Calculated properties

Task: estimate the r2SCAN+rVV10 result for polar orthorhombic (Pca21) Hf0.5Zr0.5O2 with La on 6.25% of the cation sites and Ta on 6.25% of the cation sites (stress-free, one quasi-random Hf14Zr14La2Ta2O64 cell, uniform polarization reversal through the tetragonal structure) (remark: this method missed its lab check; real films switch at far lower fields).
Answer: intrinsic coercive field for forward switching, from the steepest slope of the energy path 10.1 MV/cm and intrinsic E_c from the steepest slope of the path (backward) 12.2 MV/cm

Q: What does CCSD(T)//ωB97X-D3(BJ) give for the gas-phase EI fragmentation pathway AsFBr + e⁻ → AsBr + F⁺ + 2e⁻ (remark: not checked against measurements)?
A: The thermodynamic threshold (T = 0 K) is 21.60 eV.

Task: estimate the hybrid DFT (HSE06) result for an O vacancy with added N near the interface of amorphous HfO2 on amorphous InGaZn4O7 (1.0 Å into the amorphous HfO2 from interface 1) (remark: one site in one model; a metastable level; the glass itself may hold the carrier; this method missed its lab check).
Answer: (0/-1) charge transition level above the VBM of amorphous InGaZn₄O₇ 2.11 eV

Task: estimate the DFT (r2SCAN) result for a Ga dangling bond with two As and one O back-bond near the Al₂O₃/Ga-terminated GaAs(001) interface (0.8 Å into the GaAs from interface 1, the upper cation-terminated (001) face of GaAs against Al2O3, total charge 0, reaction: Ga• + H2 → Ga-H + H) (remark: one path at one site in one model; the released atom ends up bonded, not free; the H2 is bound to the site; not checked against measurements).
Answer: energy change from the isolated neutral dangling bond and gaseous H₂ to the initial state 0.45 eV, apparent reaction barrier measured from the isolated neutral dangling bond and gaseous H₂ 1.12 eV, energy of the final state with respect to the neutral dangling bond plus free H₂ 0.31 eV and E(separated products) − E(separated reactants) 1.49 eV

Q: What does harmonic transition-state theory on optB88-vdW//rev-vdW-DF2 give for the reaction cyclo[C(C(C)(CH2))CHCHC(CO)CHCH]* → cyclo[C(C(C)(CH2))CHCHCCHCH]* + CO* on Ru(10-11) (remark: the same calculation in rev-vdW-DF2 missed its lab check on barriers)?
A: The log10(k_f/s⁻¹) at 200 °C is 4.4, the log10(k_f/s⁻¹) at 300 °C is 6.2, the log10(k_f/s⁻¹) at 400 °C is 7.5 and the log10 of the reverse rate constant in s⁻¹ at 300 °C, per site at unit coverages is 5.1.

Task: estimate the r2SCAN-D4//PBE0-D3(BJ) result for the gas-phase reaction GaMe(NH2)2 → Ga(NH2)2 + Me (remark: not checked against measurements; a structure keeps a stray imaginary mode).
Answer: reaction enthalpy for bond cleavage at 298 K 301.0 kJ/mol

Q: What does DFT-PBEsol give for polar orthorhombic Hf₀.₅Zr₀.₅O₂ (space group 29) with cation-site Ca at 3.12% and compensating O vacancies on 1.56% of the O sublattice (Zr₁₆Hf₁₅CaO₆₃ SQS (one configuration), (111) film, in-plane strain -2% biaxial, single domain, long axis labelled 1, polarization axis labelled 3 with its sense taken from the fluorite parent) (remark: not checked against measurements)?
A: The C11 is 403 GPa, the C22 is 387 GPa, the C33 is 375 GPa, the C23 is 135 GPa, the C13 is 138 GPa and the C12 is 171 GPa.

Q: What does r2SCAN+rVV10 give for the reaction O-H* + MoCp2H2 → O-MoH(C5H5)2* + H2 (MoCp2H2 = bis(cyclopentadienyl)dihydridomolybdenum) on amorphous SiO₂ with 4.1 OH per 100 Å² of surface (simulation cell cross-section 1.45 nm²) (remark: one patch of a glass that a learned potential made; the reference surface relaxed to a lower form; the slab has a lower form; the surface rearranged as it relaxed)?
A: The Bader partial charge on the reacting Mo atom in the transition-state structure is 1.47 e.